Simulation summary

gas-phase electron-impact dissociative ionization CH3CHF + e⁻ → F⁺ + CH3CH + 2e⁻, parent molecule: 1-fluoroethyl radical
functional: PBE0-D3(BJ)//ωB97X-D3(BJ)
remark: not checked against measurements; a ground state's spin is unsure
thermodynamic threshold energy at 0 K: 22.59 eV

gas-phase dissociative ionization e⁻ + Rh(hfac)(CO)2 → Rh(CO)2 + hfac⁺ (rearranged) + 2 e⁻, hfac: hexafluoroacetylacetonato
functional: ωB97M-V//ωB97X-D3(BJ)
remark: not checked against measurements
thermodynamic threshold energy at 0 K: 14.37 eV